First-principles data

Compound	Space group	System	Method	Remark	Result
SrMnNiAs₂(100) surface	I4̄m2, #119	8.0 Å thick	LDA	doubtful: it includes the strain energy of another functional's geometry	surface formation energy 1.1 J/m2
TiV	P4/nmm, #129	-	MEAM (force field)	-	volume 16 Å³/atom
V₉W(010) surface	P2₁/m, #11	8.4 Å thick	HSE06	-	vacuum work function 5.0 eV
V₈Au(101) surface	I4/mmm, #139	8.7 Å thick	r²SCAN	-	nearest-neighbor distance averaged over all atoms 2.435 Å; geometric slab thickness excluding atomic radii 7.250 Å; shortest nearest-neighbor distance 2.257 Å